Calculated properties

AM05 gives Al at the Ga position (site 2 of 5) in Ba2CuGa7 (space group Cmm2) (1 in 21) (remark: doubtful) a density of states within about 0.4 eV of the Fermi level of 0.348 states/eV per atom.

HISS gives As substituting for Ge (6-fold site) in TiV3C2Ge2 (space group P3m1) (1 in 8) a density of states within about 0.4 eV of the Fermi level of 0.315 states/eV per atom.

HSE12s gives ZrPtSi (space group P63mc) a calculated band gap of 0.00 eV.

optB88-vdW predicts that skutterudite IrAs3 has a calculated gap between filled and empty levels of 0.174 eV.

rVV10 predicts that TcCl3 (space group C2/m) has a density of states within about 0.4 eV of the Fermi level of 0.740 states/eV per atom.

TASK predicts that WRu3Al2(101) surface (space group P4/mmm) (11.4 Å film) has a work function of 3.81 eV.

HSE06 predicts that TiAg2Al(110) surface (space group P4/mmm) (6.3 Å film) has a net moment of 0.39 μB per atom.

HSE06 gives Ti5MoZn4 (space group P4/mmm) a density of states within about 0.2 eV of the Fermi level of 0.493 states/eV per atom.

r2SCAN+rVV10 predicts that V7Cr(100) surface (space group I4/mmm) (10.4 Å film) has a surface energy of 3.02 J/m².

SCAN+rVV10 predicts that Pt8Ge(001) surface (space group I4/mmm) (5.9 Å film) has a work function of 5.83 eV.

r2SCAN gives MgCdSeTe(11-20) surface (space group R3m) (4.4 Å film) a calculated smallest direct gap of 2.973 eV.

PBEsol gives Sr at the Y position (12-fold site) in Y4CuIn (space group P21/m) (1 in 16) a density of states within about 0.4 eV of the Fermi level of 1.052 states/eV per atom.